Computed values

compound	case	theory	remark	result
SF6 + bare siloxane-terminated α-quartz SiO2(0001) system	molecularly adsorbed at 0.70 per nm²	r2SCAN+rVV10	-	net Bader charge of the adsorbate -0.01 e; vacuum level shift upon adsorption -0.02 eV
BCl3 on F-terminated monoclinic HfO2(-111), 18.3 F per nm²	molecularly adsorbed at 0.76 per nm²	r2SCAN+rVV10	the surface is metastable, as it has a lower form	net Bader charge of the adsorbate 0.04 e; vacuum level shift upon adsorption -0.12 eV
SiH3SiH2 adsorbed on Mo(110) precovered with 1.7 (CH3)3CN per nm²	1.75 nm² cell	rev-vdW-DF2	-	net Bader charge of the adsorbate -0.54 e; ΔΦ (after minus before adsorption) 0.03 eV; wavenumber of the stiffest harmonic adsorbate mode 2146 cm⁻¹
CHNH adsorbed on the Si-terminated TaSi2(10-12) surface	-	rev-vdW-DF2	-	net Bader charge of the adsorbate -1.69 e; ΔΦ (after minus before adsorption) at one adsorbate per 1.53 nm² -0.30 eV; wavenumber of the stiffest harmonic adsorbate mode 3362 cm⁻¹
butanal adsorbed on Ru(0001), with a full layer of H in fcc hollows	coverage 0.99 per nm², intact	r2SCAN+rVV10	at best metastable, as a reacted form is lower in r2SCAN+rVV10	net Bader charge of the adsorbate -0.03 e; change in surface work function due to the adsorbate -0.28 eV
TiCl4 adsorbed on a bare ZrN(100) slab	molecularly adsorbed at 0.73 per nm²	r2SCAN+rVV10	-	net Bader charge of the adsorbate -1.34 e; change in surface work function due to the adsorbate 1.30 eV; absolute value of the Hirshfeld magnetic moment on the adsorbate 0.98 μB
adsorbed CHNH species on the N-terminated (10-11) facet of ε-phase TaN	-	rev-vdW-DF2	-	net Bader charge of the adsorbate -1.15 e; ΔΦ (after minus before adsorption) at one adsorbate per 1.12 nm² -0.39 eV; wavenumber of the stiffest harmonic adsorbate mode 3415 cm⁻¹
PhSH adsorbed on hydroxylated anatase TiO2(001), with 4.7 terminal OH per nm²	molecularly adsorbed at 0.78 per nm²	r2SCAN+rVV10	the real surface's reconstruction is left out	net Bader charge of the adsorbate 0.10 e; vacuum level shift upon adsorption -0.08 eV
CHCHCCCH on the Si-terminated IrSi(011) surface (axes b < a < c)	-	rev-vdW-DF2	-	net Bader charge of the adsorbate -1.62 e; ΔΦ (after minus before adsorption) at one adsorbate per 1.57 nm² -0.21 eV; wavenumber of the stiffest harmonic adsorbate mode 3079 cm⁻¹
SiH2N(CH3)2 adsorbed on the Si-terminated NbSi2(10-12) surface	-	rev-vdW-DF2	-	net Bader charge of the adsorbate -0.43 e; ΔΦ (after minus before adsorption) at one adsorbate per 1.53 nm² -0.59 eV; wavenumber of the stiffest harmonic adsorbate mode 3036 cm⁻¹
RhO(EtCp) adsorbed on Rh(211)	-	rev-vdW-DF2	a bond is so stretched that an adsorbate may be little more than its pieces	net Bader charge of the adsorbate -0.69 e; ΔΦ (after minus before adsorption) at one adsorbate per 1.07 nm² -0.67 eV; wavenumber of the stiffest harmonic adsorbate mode 3095 cm⁻¹
SiMe3(NMe2) adsorbed on a free monolayer of WSe2	molecularly adsorbed at 0.66 per nm²	r2SCAN+rVV10	-	net Bader charge of the adsorbate -0.01 e; vacuum level shift upon adsorption -0.18 eV